| Formula | Space group | Functional | Magnetic moment [μB/atom] |
|---|---|---|---|
| PON | P1, #1 | r2SCAN+rVV10 | 0.0 |
| HgThF6 | P21/m, #11 | PBEsol | 0.0 |
| NiMnFeF6 | Cm, #8 | r2SCAN+U | 0.8 |
| CsI | F-43m | PBE | 0.0 |
| mawsonite (Cu6Fe2SnS8) | - | PBE | 0.0 |
| SrSO4·H2O | P32, #145 | r2SCAN+rVV10 | 0.0 |
| Na2Fe2O5 | P4/nmm | r2SCAN | 0.0 |
| YNi4B | P6/mmm, #191 | PBEsol | 0.0 |
| Mn3Ni2Ga | Pmmm, #47 | r2SCAN | 1.4 |
| NiTi3Te6 | P-31c, #163 | r2SCAN | 0.0 |
| MgBeCl4 | I-4 | PBE | 0.0 |
| YNI | C2/m, #12 | r2SCAN+rVV10 | 0.0 |